First-principles data

cyclo-CCHCHCHCH_ads at the Mo(110) surface; rev-vdW-DF2; nearest-neighbour C_ads–Mo_surf distance 2.17 angstrom; d_max(C-C) within the adsorbate 1.45 angstrom; longest carbon-hydrogen bond length in the adsorbate 1.12 angstrom
cyclo[CCCHCHCH] adsorbed on Mo/N-terminated β-Mo2N(001); rev-vdW-DF2; nearest-neighbour C_ads–Mo_surf distance 2.10 angstrom; d_max(C-C) within the adsorbate 1.46 angstrom; C-H bond length of the adsorbed species 1.09 angstrom
CO adsorbed on Si-terminated Mo5Si3(110); rev-vdW-DF2; nearest-neighbour C_ads–Mo_surf distance 2.00 angstrom; C-O bond length of the adsorbed species 1.17 angstrom
cyclo[CH2CH2CHCHCH](ads) on Mo3Si(110), Si-terminated; rev-vdW-DF2; nearest-neighbour C_ads–Mo_surf distance 2.66 angstrom; nearest-neighbour C_ads–Si_surf distance 1.95 angstrom; d_max(C-C) within the adsorbate 1.55 angstrom